First-principles data

Ag₅InSn₂ [No. 139], In-site Cd, 1 in every 4 substituted | DFT-r2SCAN | length of lattice vector a 6.088 Å | unit cell dimension c 8.544 Å | mean dopant–neighbour distance over the 12 closest atoms 3.018 Å | ΔV/V (per-atom volumes) -0.472 %
Ca₃Ag₂Al₇ [No. 166], Ag-site Cd, 1 in every 8 substituted | DFT-r2SCAN | length of lattice vector a 5.608 Å | unit cell dimension c 26.80 Å | mean dopant–neighbour distance over the 6 closest atoms 2.789 Å | ΔV/V (per-atom volumes) 0.503 %
InSiTe3 [P-31m], Bi substituting for Te, 1 in 18 | r²SCAN+D3(BJ) | length of lattice vector a 7.095 Å | unit cell dimension c 7.165 Å | average nearest-neighbor distance at the doped site 2.653 Å | ΔV/V (per-atom volumes) -0.634 %
Mg₄Co [No. 87] | DFT-r2SCAN | length of lattice vector a 7.670 Å | unit cell dimension c 3.120 Å
In₅AlP₅As [No. 6], In-site Zn (site 1 of 5), 1 in every 20 substituted | DFT-r2SCAN | length of lattice vector a 7.156 Å | lattice parameter b 4.124 Å | unit cell dimension c 10.14 Å | mean dopant–neighbour distance over the 4 closest atoms 2.439 Å | ΔV/V (per-atom volumes) -1.060 %
Cu₂ZnSnS₄ [No. 31], S-site I (site 3 of 3), 1 in every 16 substituted | DFT-r2SCAN | length of lattice vector a 7.703 Å | lattice parameter b 6.654 Å | unit cell dimension c 6.385 Å | mean dopant–neighbour distance over the 4 closest atoms 2.812 Å | ΔV/V (per-atom volumes) 3.157 %
YPdAu₄ [No. 160] | DFT-r2SCAN | length of lattice vector a 5.439 Å | unit cell dimension c 13.32 Å
Pt₅Se₈Te₂ [No. 156], Se-site Sb (site 5 of 8), 1 in every 24 substituted | r²SCAN+D3(BJ) | length of lattice vector a 3.815 Å | unit cell dimension c 25.64 Å | mean dopant–neighbour distance over the 3 closest atoms 2.640 Å | ΔV/V (per-atom volumes) -0.331 %